We ran PBEsol ΔSCF on r²SCAN+rVV10 geometries on a C atom (bonded to 2 H, O and C; one of 4 alike) of intact adsorbed Si(OEt)4 on bare MgO(100) (coverage 0.71 per nm²) (remark: not checked against measurements) and found that its ΔEB C 1s (ref. C bonded to 2 H, O and C in gaseous TEOS) is -1.06 eV.

We ran RPBE ΔSCF on r²SCAN+rVV10 geometries on a C atom (bonded to 3 H and C; one of 6 alike) of intact adsorbed W(NtBu)2(NMe2)2 on bare cubic TaN(100), distorted (coverage 0.65 per nm²) (remark: not checked against measurements; the thin slab distorts; the surface is metastable, as it has a lower form; the slab is probably too thin, so it may be 0.4 eV off; at best metastable, as a reacted form is lower; a bond of the surface opens; the hole is probably overscreened in this small cell; a charge-transfer final state, so the main line may lie higher) and found that its core-level C 1s binding-energy shift (relative to C bonded to 3 H and C in gaseous W(NtBu)2(NMe2)2, after adding the adsorbate-free surface's work function) is -0.79 eV.

When a Mg-on-Si substitution adjacent to a vanadium-on-Si substitution in 4H-SiC (4H polytype, charge -1, on the Si site with 4 C at 1.88 to 1.89 Å and the Si site with 4 C at 1.89 to 1.90 Å, atom: C with 1 V at 1.82 Å, 2 Si at 1.86 Å and 1 Mg at 2.14 Å, 1.8 Å from the defect) is calculated with PBEsol ΔSCF on r²SCAN geometries (remark: such values missed their lab check), the C 1s binding energy shift with respect to the corresponding site in the pristine bulk is -0.88 eV and the C 1s BE shift referenced to the mean over C sites in the pristine host is -0.90 eV.

We ran HSE06 ΔSCF on r²SCAN+rVV10 geometries on a C atom (in C5H10O2; bonded to 4 C) of reacted tBuCOOH (turned into C6H13O2 (with CH3 from the slab, on Si)) on a-SiO2 carrying 2.1 trimethylsilyloxy groups and 2.1 OH per square nanometre (at a coverage of 0.69/nm²) (remark: not checked against measurements; one small patch, and a learned potential made the glass; the surface is metastable, as it has a lower form; other products may be lower) and found that its core-level C 1s binding-energy shift (relative to C bonded to 4 C in gaseous tBuCOOH) is -1.65 eV.

We ran HSE06 ΔSCF on a C atom (bonded to 1 O at 1.56 Å and 3 Si at 1.85 to 1.96 Å; 3.0 Å from the defect's centre; 0.7 Å into the 4H-SiC from the interface) at a C vacancy (charge +2; 2.2 Å into the 4H-SiC from the interface) in a stack of SiO2 on a 4H-SiC(11-20) substrate (remark: atoms' shifts narrowly missed their lab check; one small model of the interface; atoms move off their sites) and found that its C 1s XPS peak shift toward higher binding energy relative to the mean line inside defect-free 4H-SiC is 3.33 eV.

We ran PBEsol ΔSCF on r²SCAN+rVV10 geometries on a C atom (in C9H24HfN3; bonded to 3 H and N; C-N 1.48 Å; one of 2 alike) of the adsorbed product of the step Hf(NEtMe)4 → Hf(NEtMe)3* + NEtMe* on bare monoclinic HfO2(-111) (coverage 0.76 per nm²) (remark: not checked against measurements; the product may have lower forms) and found that its C 1s core-level shift (CLS) vs. C bonded to 3 H and N in gas-phase TEMAH, averaged over 4 such atoms is -0.07 eV.

We ran HSE06 ΔSCF on r²SCAN+rVV10 geometries on a C atom (in C6H17N2Si; bonded to 2 H and Si, and to Si of the surface) of reacted SiMe2(NMe2)2 (split into C6H17N2Si (on N and Si) and H (on N)) on pristine β-Si3N4(0001) (at a coverage of 0.67/nm²) (remark: not checked against measurements; the surface is metastable, as it has a lower form; other products may be lower) and found that its C 1s core-level shift with respect to C bound to 3 H and Si in gaseous bis(dimethylamino)dimethylsilane is -0.26 eV.

We ran RPBE ΔSCF on r²SCAN+rVV10 geometries on a C atom (bonded to O and Mo, and to 2 Pd of the surface) of intact adsorbed Mo(CO)6 on clean Pd(111) (at a coverage of 0.95/nm²) (remark: not checked against measurements; at best metastable, as a reacted form is lower) and found that its C 1s core-level shift (work function of the adsorbate-free surface added) with respect to C bound to O and Mo in gaseous molybdenum hexacarbonyl is -2.58 eV.

We ran RPBE ΔSCF on r²SCAN+rVV10 geometries on a C atom (in C5MoO5; bonded to O and Mo, and to 3 Ta of the surface; one of 3 alike) of the adsorbed product of the step Mo(CO)6 → Mo(CO)5* + CO* on clean Ta(110) (at a coverage of 0.81/nm²) (remark: not checked against measurements; the product may have lower forms) and found that its C 1s core-level shift (work function of the adsorbate-free surface added) with respect to C bound to O and Mo in gaseous molybdenum hexacarbonyl is -3.98 eV.

When a C atom (in C8H23N2Si; bonded to 2 H, N and C; C-N 1.46 Å, C-C 1.52 Å; one of 2 alike) of reacted SiH2(NEt2)2 (turned into C8H23N2Si (with H from the slab, on Ru)) on Ru(0001)-(1×1)-H with H in all fcc hollows (at a coverage of 0.63/nm²) is calculated with PBEsol ΔSCF on r²SCAN+rVV10 geometries (remark: not checked against measurements; other products may be lower; the hole is probably overscreened in this small cell), the core-level C 1s binding-energy shift (relative to C bonded to 2 H, N and C in gaseous SiH2(NEt2)2, after adding the adsorbate-free surface's work function) is -0.24 eV.

We ran PBEsol ΔSCF on r²SCAN+rVV10 geometries on a C atom (bonded to 2 H, N and C; one of 4 alike) of intact adsorbed Zr(NEtMe)4 on bare CoSi2(111), ending in a Si-Co-Si trilayer (coverage 0.91 per nm²) (remark: not checked against measurements) and found that its core-level C 1s binding-energy shift (relative to C bonded to 2 H, N and C in gaseous Zr(NEtMe)4, after adding the adsorbate-free surface's work function) is 0.08 eV.

When a C atom (in C4H13HfN2O; bonded to 3 H and N; one of 4 alike) of the adsorbed product of the step O-Hf(NMe2)3* + H2O → O-Hf(NMe2)2(OH)* + HNMe2 (earlier: Hf(NMe2)4 binds at O-H and loses NMe2 as HNMe2) on a-InGaZnO4 with OH coverage of 6.9 nm⁻² (at a coverage of 0.86/nm²) is calculated with r²SCAN ΔSCF on r²SCAN+rVV10 geometries (remark: not checked against measurements; one small patch, and a learned potential made the glass; the surface is metastable, as it has a lower form; the product may have lower forms), the core-level C 1s binding-energy shift relative to C bonded to 3 H and N in gaseous Hf(NMe2)4, a mean over 8 such atoms is -0.34 eV, the ground-state (initial-state) contribution to the C 1s binding-energy shift relative to C bonded to 3 H and N in gaseous Hf(NMe2)4, averaged over 8 such atoms is 0.36 eV and the ΔEFS for C 1s relative to C bonded to 3 H and N in gaseous Hf(NMe2)4, mean of 8 such atoms is -0.70 eV.

We ran r²SCAN ΔSCF on r²SCAN+rVV10 geometries on a C atom (bonded to 2 H, N and C) of intact adsorbed (3-dimethylaminopropyl)dimethylindium on clean Cu(111) (at a coverage of 1.14/nm²) (remark: not checked against measurements; partly dissociated, with a bond stretched by over 18%; at best metastable, as a reacted form is lower) and found that its core-level C 1s binding-energy shift (relative to C bonded to 2 H, N and C in gaseous InMe2(dmp), after adding the adsorbate-free surface's work function) is -1.23 eV, its initial-state part of the C 1s shift (relative to C bonded to 2 H, N and C in gaseous InMe2(dmp), after adding the adsorbate-free surface's work function) is 0.72 eV and its final-state (screening) part of the C 1s shift (relative to C bonded to 2 H, N and C in gaseous InMe2(dmp), after adding the adsorbate-free surface's work function) is -1.95 eV.

When a C atom (bonded to 3 H and Al) of intact adsorbed AlMeCl2 on pristine NiSi(010) in the Pnma setting with b as the smallest lattice parameter (at a coverage of 0.89/nm²) is calculated with PBEsol ΔSCF on r²SCAN+rVV10 geometries (remark: not checked against measurements; the thin slab distorts; the surface is metastable, as it has a lower form; at best metastable, as a reacted form is lower; a charge-transfer final state, so the main line may lie higher), the core-level C 1s binding-energy shift (relative to C bonded to 3 H and Al in gaseous AlMeCl2, after adding the adsorbate-free surface's work function) is -2.12 eV.

When a C atom (bonded to 3 H and N; one of 8 alike) of intact adsorbed Hf(NMe2)4 on bare AlN(10-10) (coverage 0.59 per nm²) is calculated with r²SCAN ΔSCF on r²SCAN+rVV10 geometries (remark: not checked against measurements; partly dissociated, with a bond stretched by over 18%), the core-level C 1s binding-energy shift relative to C bonded to 3 H and N in gaseous Hf(NMe2)4, a mean over 8 such atoms is 0.12 eV, the ground-state (initial-state) contribution to the C 1s binding-energy shift relative to C bonded to 3 H and N in gaseous Hf(NMe2)4, averaged over 8 such atoms is 1.04 eV and the ΔEFS for C 1s relative to C bonded to 3 H and N in gaseous Hf(NMe2)4, mean of 8 such atoms is -0.92 eV.

We ran r²SCAN ΔSCF on r²SCAN+rVV10 geometries on a C atom (bonded to 3 H and N; one of 3 alike) of intact adsorbed AlH3(NMe3) on clean Rh(111) (at a coverage of 1.01/nm²) (remark: not checked against measurements; partly dissociated, with a bond stretched by over 18%; the hole is probably overscreened in this small cell; a charge-transfer final state, so the main line may lie higher) and found that its core-level C 1s binding-energy shift (relative to C bonded to 3 H and N in gaseous AlH3(NMe3), after adding the adsorbate-free surface's work function) is 0.61 eV and its final-state (screening) part of the C 1s shift (relative to C bonded to 3 H and N in gaseous AlH3(NMe3), after adding the adsorbate-free surface's work function) is -1.56 eV.

We ran PBEsol ΔSCF on r²SCAN+rVV10 geometries on a C atom (bonded to H and 2 C) of intact adsorbed acetylacetone (enol) on bare Si0.5Ge0.5(100), with buckled dimers (p(2×2)) (coverage 0.82 per nm²) (remark: not checked against measurements; one random arrangement of the alloy) and found that its C 1s XPS chemical shift vs. C bonded to H and 2 C in the free acetylacetone (Hacac) molecule is -1.24 eV.

When a C atom (bonded to O and 2 C, and to Ti of the surface) of intact adsorbed hexafluoroacetylacetone (enol) on NH/TiN(111) (1 ML, bulk-continuation N sites) (at a coverage of 1.08/nm²) is calculated with RPBE ΔSCF on r²SCAN+rVV10 geometries (remark: not checked against measurements; an idealized termination; a bond of the surface opens), the core-level C 1s binding-energy shift (relative to C bonded to O and 2 C in gaseous Hhfac, 1.31, 1.36 and 1.52 Å from its heavy neighbours, after adding the adsorbate-free surface's work function) is -6.08 eV.

We ran RPBE ΔSCF on r²SCAN+rVV10 geometries on a C atom (in C6H14NSi; bonded to 3 H and C; one of 4 alike) of reacted SiH3(NiPr2) (split into C6H14NSi (on Pt) and 3 × H (on Pt)) on clean Pt(111) (at a coverage of 0.94/nm²) (remark: not checked against measurements; other products may be lower) and found that its EB(C 1s) + Φ(adsorbate-free surface) − EB(C 1s, C bonded to 3 H and C in SiH3(NiPr2) gas) is -0.32 eV.

When a C atom (in C2H5Zn; bonded to 3 H and C) of the adsorbed product of the step ZnEt2 → ZnEt* + Et* on clean Ag(111) (at a coverage of 0.87/nm²) is calculated with RPBE ΔSCF on r²SCAN+rVV10 geometries (remark: not checked against measurements; the product may have lower forms; a charge-transfer final state, so the main line may lie higher), the C 1s core-level shift vs. C bonded to 3 H and C in gaseous DEZ (adsorbate-free surface work function added) is -1.53 eV.

We ran RPBE ΔSCF on r²SCAN+rVV10 geometries on a C atom (bonded to O and 2 C, and to W of the surface; one of 2 alike) of intact adsorbed hexafluoroacetylacetone (enol) on clean W(110) (at a coverage of 0.88/nm²) (remark: not checked against measurements) and found that its core-level C 1s binding-energy shift (relative to C bonded to O and 2 C in gaseous Hhfac, a mean over 2 such atoms, after adding the adsorbate-free surface's work function) is -3.80 eV.

We ran r²SCAN ΔSCF on r²SCAN+rVV10 geometries on a C atom (in CO2; bonded to 2 O, and to Si of the surface) of reacted CO2 (inserted into a surface Si-Si bond) on F-terminated Si(100)-(2×1) (one F per dimer atom) (at a coverage of 0.85/nm²) (remark: not checked against measurements; other products may be lower; less sure, as electrons probably drifted into a level that the hole pulls down) and found that its C 1s BE shift from C with 2 bonded O neighbors in CO2 vapor is -3.98 eV and its final-state term of ΔBE(C 1s) vs. gas-phase CO2 (reference C bonded to 2 O) is -3.96 eV.

We ran r²SCAN ΔSCF on r²SCAN+rVV10 geometries on a C atom (in CH3Al; bonded to 3 H and Al) of the adsorbed product of the step AlMe2* → AlMe* + Me* (earlier: AlMe3 monomer dissociates at its bond to Me) on clean anatase TiO2(101) surface (at a coverage of 0.86/nm²) (remark: not checked against measurements; the product may have lower forms) and found that its ΔEB(C 1s) relative to gaseous Me3Al (reference C bound to 3 H and Al) is -0.52 eV, its initial-state shift ΔE_init(C 1s) relative to C bonded to 3 H and Al in a free AlMe3 molecule is 0.81 eV and its C 1s CLS final-state contribution (ref. C bonded to 3 H and Al, gaseous TMA) is -1.33 eV.

We ran r²SCAN ΔSCF on r²SCAN+rVV10 geometries on a C atom (in C4H12NSi; bonded to 2 H, N and C; one of 2 alike) of the adsorbed product of the step O-H* + SiH2(NEt2)2 → O-SiH2(NEt2)* + HNEt2 on chlorinated alpha-Al2O3 (0001) with 5.1 terminal Cl per nm² plus 5.1 bridging OH per nm² (at a coverage of 0.73/nm²) (remark: not checked against measurements; the product may have lower forms) and found that its C 1s binding energy shift relative to gas-phase SiH2[N(C2H5)2]2 (C bonded to 2 H, N and C) is 0.60 eV, its initial-state part of the C 1s shift (relative to C bonded to 2 H, N and C in gaseous SiH2(NEt2)2) is 1.67 eV and its final-state (screening) part of the C 1s shift (relative to C bonded to 2 H, N and C in gaseous SiH2(NEt2)2) is -1.07 eV.

We ran HSE06 ΔSCF on r²SCAN+rVV10 geometries on a C atom (in C4H10Ga; bonded to 3 H and C; one of 2 alike) of the adsorbed product of the step O-H* + GaEt3 → O-GaEt2* + C2H6 on hydroxylated rutile SnO2(110) (OH_t 4.7 nm⁻², OH_br 4.7 nm⁻²) (at a coverage of 0.78/nm²) (remark: not checked against measurements; the product may have lower forms) and found that its C 1s XPS chemical shift vs. C bonded to 3 H and one C in gaseous TEGa is -0.82 eV.

When a vacancy–H defect pair (V(C)–H(i)) in cubic diamond (C) (charge -3, atom: C with 1 H at 1.11 Å and 3 C at 1.51 Å, 1.1 Å from the defect) is calculated with r²SCAN ΔSCF (remark: such values missed their lab check; one k-point can split like atoms by about 0.3 eV; it made C-H's shift too negative), the C 1s XPS chemical shift relative to the defect-free host is -4.11 eV.

When a C atom (bonded to H and 2 C; one of 4 alike) of intact adsorbed benzene on pristine p(2×2)-reconstructed Ge(100) with buckled dimers (at a coverage of 0.78/nm²) is calculated with PBEsol ΔSCF on r²SCAN+rVV10 geometries (remark: not checked against measurements), the core-level C 1s binding-energy shift (relative to C bonded to H and 2 C in gaseous C6H6) is -1.57 eV.

We ran r²SCAN ΔSCF on r²SCAN+rVV10 geometries on a C atom (in C6H18HfN3; bonded to 3 H and N; C-N 1.47 Å; one of 5 alike) of reacted HfCp(NMe2)3 (split into C6H18HfN3 (on Si and Ti) and C5H5 (on Ti)) on clean (001) face of TiSi2 in the C54 structure (at a coverage of 0.64/nm²) (remark: not checked against measurements; the thin slab distorts; the surface is metastable, as it has a lower form; other products may be lower) and found that its ΔBE(C 1s) vs. C bonded to 3 H and N in HfCp(NMe2)3(g) (adsorbate-free surface work function added) is -1.42 eV, its initial-state part of the C 1s shift (relative to C bonded to 3 H and N in gaseous HfCp(NMe2)3, after adding the adsorbate-free surface's work function) is 0.64 eV and its final-state (screening) part of the C 1s shift (relative to C bonded to 3 H and N in gaseous HfCp(NMe2)3, after adding the adsorbate-free surface's work function) is -2.06 eV.

We ran CCSD(T) with a fixed core hole on r²SCAN+rVV10 geometries on a C atom (bonded to 3 H and Al; one of 2 alike) of gaseous hydridodimethylaluminium (AlHMe2) (isolated molecular species) (remark: its lab check passed, but lacked some of these elements) and found that its C 1s BE shift from C with 4 bonded H neighbors in CH4 vapor is -1.23 eV.

We ran RPBE ΔSCF on r²SCAN+rVV10 geometries on a C atom (bonded to H and 2 C; one of 5 alike) of intact adsorbed PhSH on Mo(110)-(2×1) with 0.5 ML of O in threefold hollow sites (at a coverage of 0.89/nm²) (remark: not checked against measurements) and found that its core-level C 1s binding-energy shift (relative to C bonded to H and 2 C in gaseous PhSH, a mean over 5 such atoms, after adding the adsorbate-free surface's work function) is -0.88 eV.

We ran RPBE ΔSCF on r²SCAN+rVV10 geometries on a C atom (bonded to H and 2 C, and to Ir of the surface; C-C 1.44 to 1.48 Å, C-surface Ir 2.21 Å) of intact adsorbed (1,3-cyclohexadiene)(methylcyclopentadienyl)iridium on clean Ir(111) (at a coverage of 0.98/nm²) (remark: not checked against measurements; partly dissociated, with a bond stretched by over 18%) and found that its core-level C 1s binding-energy shift (relative to C bonded to H, 2 C and Ir in gaseous Ir(MeCp)(chd), 1.42, 1.43 and 2.27 Å from its heavy neighbours, after adding the adsorbate-free surface's work function) is -0.44 eV.

When a C atom (bonded to H and 2 C; C-C 1.39 Å; the lower in binding energy of 2 such) of gaseous benzenethiol (PhSH) (isolated molecule) is calculated with all-electron r²SCAN ΔSCF on r²SCAN+rVV10 geometries, the C 1s BE shift from C with 4 bonded H neighbors in CH4 vapor is -0.76 eV.